{"compound": "VS2", "space_group": "Imma", "method": "DFT (LDA)", "density of states within about 0.2 eV of the Fermi level [states/eV per atom]": 0.544, "spin polarisation near the Fermi level [%]": 33.39, "largest spin moment on one atom [μB]": 0.929}
{"compound": "tetragonal Hf1 O4 V1", "space_group": "No. 115", "system": "on the lattice of HfSnO4", "method": "RPBE", "net magnetic moment [μB per atom]": 0.2}
{"compound": "Ta3TiVC5", "space_group": "I4mm", "method": "MACE-MPA-0 (machine-learned potential)", "elastic constant C44 [GPa]": 180.6}
{"compound": "trigonal Bi2 Cr1 V1", "space_group": "No. 164", "method": "DFT-PBE", "remark": "doubtful: it includes the strain energy of another functional's geometry", "formation energy [eV per atom]": 0.4}
{"compound": "Si7C", "space_group": "P3m1", "system": "-1.6% uniaxial strain along [11-20]", "method": "Tersoff (force field)", "energy relative to the unstrained cell [meV/atom]": 1.730, "uniaxial stress, positive in tension [GPa]": -1.968}
{"compound": "Mo3VS7Se", "space_group": "Cm", "system": "at 2 GPa", "method": "PBE+D3(BJ)", "volume [Å³ per atom]": 17}
{"compound": "orthorhombic Al2 Au1 In1 P4", "space_group": "No. 25", "method": "DFT-PBEsol", "formation energy [eV per atom]": -0.2}
{"compound": "Bi1 S4 Sb1 Sn1", "system": "ultrathin sheet", "method": "DFT-PBEsol", "remark": "without LO-TO splitting", "highest zone-center phonon frequency [cm⁻¹]": 267}